First-principles data

We ran r2SCAN+rVV10 on the reaction SiH2(NEt2)2 → SiH(NEt2)2* + H* (SiH2(NEt2)2 = bis(diethylamino)silane) at a full inhibitor layer of aniline (bound by aniline → C6H6N* + ½ H2; 1.9 per nm²) on clean ruthenium (0001) surface (simulation cell cross-section 1.57 nm²) and found that its TS bond length of the reacting Si–H pair is 2.16 angstrom, its TS bond length of the reacting Si–Ru pair is 2.34 angstrom and its TS bond length of the reacting H–Ru pair is 1.63 angstrom.

When the reaction SiH(NMe2)3 → Si(NMe2)3* + H* (SiH(NMe2)3 = tris(dimethylamino)silane) at a full inhibitor layer of butanethiol (bound by BuSH → C4H9* + S* + ½ H2; 2.7 per nm²) on clean tungsten (110) surface (simulation cell cross-section 1.48 nm²) is calculated with r2SCAN+rVV10, the TS bond length of the reacting Si–H pair is 2.02 angstrom and the TS bond length of the reacting H–W pair is 1.91 angstrom.